First-principles data

LiNi$_5$ (R32), no spin; WC (remark: doubtful: it includes the strain energy of another functional's geometry); total energy relative to the FM-initialised calculation: 32.68 meV per Ni atom
Ni$_3$Pd (I4/mmm), no spin; r²SCAN (remark: doubtful: it includes the strain energy of another functional's geometry); total energy relative to the FM-initialised calculation: 144.8 meV per Ni atom
Cu3Au-type PtNi$_3$, no spin; HSEsol (remark: doubtful: it includes the strain energy of another functional's geometry); total energy relative to the FM-initialised calculation: 365.6 meV per Ni atom
NiNbGe$_2$ (P4/nmm), no spin; DFT-LDA; total energy relative to the FM-initialised calculation: 0.00 meV per Ni atom
Ni4Au3 (I4/mmm), no spin; r2SCAN-L (remark: doubtful: it includes the strain energy of another functional's geometry); total energy relative to the FM-initialised calculation: 42.73 meV per Ni atom
Ni$_5$Pd (P4/mmm), no spin; DFT-LDA (remark: doubtful: it includes the strain energy of another functional's geometry); total energy relative to the FM-initialised calculation: 28.49 meV per Ni atom